DFT results

When potassium hexafluoromolybdate(III) (Fm-3m, No. 225) is calculated with r2SCAN+U, the mass per unit volume is 2.96 g/cc. Experimentally, it has a density of 3.23 g/cm³ ((NH4)3FeF6 type). We ran DFT-r2SCAN on MgZnGa3 (P21/m, No. 11) and found that its mass per unit volume is 5.57 g/cc. When GdCuAs2 (P4/nmm, No. 129) is calculated with DFT-r2SCAN, the mass per unit volume is 8.09 g/cc. When Cs2U(PO4)2 (P-3m1) is calculated with r2SCAN+U, the mass per unit volume is 4.33 g/cc. We ran DFT-r2SCAN on ZnPdRh2O6 (Cmmm, No. 65) and found that its mass per unit volume is 7.17 g/cc. We ran r2SCAN+rVV10 on CeBr2Cl6 (C2/c) and found that its mass per unit volume is 3.00 g/cc. When Sr2ZnTiS5 (Cmc21, No. 36) is calculated with DFT-r2SCAN, the mass per unit volume is 3.76 g/cc. We ran DFT-r2SCAN on Mg15Co (P-6m2) and found that its mass per unit volume is 2.04 g/cc. We ran DFT-r2SCAN on Pd5Zn4In (P4/mmm) (remark: elastically unstable) and found that its mass per unit volume is 10.3 g/cc. When LuBiO4 (I41/a, No. 88) is calculated with DFT-r2SCAN (remark: elastically unstable), the mass per unit volume is 9.75 g/cc. When CaGa2I8 (C2/m, No. 12) is calculated with r2SCAN+rVV10 (remark: elastically unstable), the mass per unit volume is 4.19 g/cc. When LaCo4Al (Cmmm, No. 65) is calculated with DFT-r2SCAN, the mass per unit volume is 7.17 g/cc.